DFT results

Ac2O3 [P-3m1, no. 164]; r2SCAN; electron mass (in the ab plane): 0.32 m_e; electron mass (along c): 0.38 m_e
PbGdCuSe3 [Cmcm]; r2SCAN+rVV10; electron mass (along a): 0.54 m_e; electron mass (along b): 0.54 m_e; electron mass (along c): 5.5 m_e